Simulation summary

| Compound | Symmetry | System | Functional | Remark | Result |
|---|---|---|---|---|---|
| VHf2C3 | P-3m1 | substitutional nitrogen impurity at the carbon site (next to 3 Hf and 3 V), substitution level 1/12 | HSE06 | doubtful: it includes the strain energy of another functional's geometry | substitution energy E_sub -1.62 eV |
| niobium dioxide (NbO2) | Cmcm | - | r²SCAN-L | - | density of states N(E) averaged over approximately EF ± 0.4 eV 0.440 states/eV per atom |
| PtLa2N2 | I4/mmm | - | HSE06 | - | calculated direct gap Eg,dir 0.180 eV |
| MgCaGe | Pnma | (100) surface, 14.8 Å slab | MACE-MPA-0+D3(BJ) (machine-learned potential) | - | E_surf 1.14 J/m2 |
| SnPd2BaSb | P4/nmm | (100) surface, 7.0 Å slab | PBEsol | - | density of states N(E) averaged over approximately EF ± 0.2 eV 0.692 states/eV per atom |
| Al4PtIr3 | P4/mmm | (110) surface, 8.2 Å slab | PBEsol | - | calculated energy band gap 0.00 eV |
| Ba2SrAl2As4 | P-1 | neutral Al vacancy, 36-atom cell | r²SCAN | doubtful | total spin magnetic moment of the cell 0.497 Bohr magnetons; maximum local spin moment 0.055 Bohr magnetons |
| WO2Cl2 | Cc | sheet, 3 layers | LDA | - | ionization energy 8.11 eV |
| SrP2 | P21/c | Sb substituting for P (site 2 of 3), 1 in 24 | r²SCAN+D3(BJ) | - | substitution energy E_sub 0.69 eV |
| Mg4In3 | P63/m | Si substituting for In, 5.56% Si | vdW-DF-C09 | - | density of states N(E) averaged over approximately EF ± 0.4 eV 0.407 states/eV per atom |
| SnZr6GeSi2 | Amm2 | - | r²SCAN | - | heat of formation -0.82 eV/atom |
| BiSr2F2 | - | (101) thin film, about 8 Å thick, orientation given in the ordered crystal's axes, with hydrogen in place of the outermost fluorine | MS1 | doubtful | density of states N(E) averaged over approximately EF ± 0.2 eV 0.285 states/eV per atom |
| Ba2ZnReO6 | Fm-3m | Sr substituting for Ba, 1 in 8 | HSE06 | - | calculated maximum gap around the Fermi energy 1.661 eV; calculated E_LUMO − E_HOMO 0.476 eV; total spin magnetic moment of the cell 4 Bohr magnetons; maximum local spin moment 0.779 Bohr magnetons |
| YPSe4 | - | two-dimensional crystal | r²SCAN | - | calculated maximum gap around the Fermi energy 1.821 eV; calculated E_LUMO − E_HOMO 1.821 eV |
| IrRu5Nb4 | P-1 | - | PBEsol | - | bulk elastic modulus 266 GPa |
| Ti3TaIn2C2 | P3m1 | W substituting for Ta, 1 in 4 | PBEsol | - | substitution energy E_sub 0.84 eV |
| CuScSe2 | P2/m | substitutional tellurium impurity at the selenium site (next to 2 Cu and 3 Sc), substitution level 1/16 | HSE06 | doubtful: it includes the strain energy of another functional's geometry | substitution energy E_sub 0.87 eV |
| scheelite-type calcium molybdate | - | substitutional tungsten impurity at the molybdenum site, substitution level 1/8 | r²SCAN+D3(BJ)-ATM | - | substitution energy E_sub -0.74 eV |
| ScZn2 | P6/mmm | neutral Zn vacancy, 36-atom cell, Sc-rich | LDA | - | formation energy 1.25 eV |
| InLaPo2 | Amm2 | (110) surface, 9.7 Å slab | PET-MAD-S 1.6 (machine-learned potential) | - | E_surf 0.47 J/m2 |
| InPdTi6 | Pm-3 | substitutional cobalt impurity at the palladium site, substitution level 1/4 | r²SCAN | - | substitution energy E_sub 1.29 eV |
| RuCoAl2 | Pmm2 | neutral C interstitial, 24-atom cell | r²SCAN | - | maximum displacement of a host atom from its unrelaxed position 0.387 Å |
| Sn3Ge3STe5 | P1 | neutral sulfur self-interstitial, supercell size: 24 atoms | PBEsol | - | maximum displacement of a host atom from its unrelaxed position 1.075 Å |
| Si7C | Pm | As substituting for Si (site 2 of 7), 1 in 28 | PBEsol | - | substitution energy E_sub 0.67 eV |